First-principles data

Q: What does r2SCAN on r2SCAN+rVV10 geometries give for a C atom (bonded to 3 F, and to Si of the surface) of intact adsorbed CF3 on Si-terminated bare CoSi2(111) surface (outermost trilayer Si-Co-Si) (adsorbate coverage of 0.91 per nm²) (remark: at best metastable, as a reacted form is lower)?
A: The ground-state QTAIM charge of C is 1.30 e, the final-state Bader charge of C, including the core-hole charge is 0.71 e and the extra electrons in the adsorbate's Bader volumes with the core hole relative to the ground state (overestimate of charge transfer) is 0.42.

Task: estimate the RPBE//r2SCAN+rVV10 result for the reaction Pb (adatom) + Si (top layer) → Pb (top layer) + Si (adatom) (incorporation of an adatom) on adsorbate-free Si(001)-(2×1) strained biaxially by +1.5% in the surface plane (2.44 nm² slab cell) (remark: not checked against measurements).
Answer: energy of incorporation, negative when favorable 0.41 eV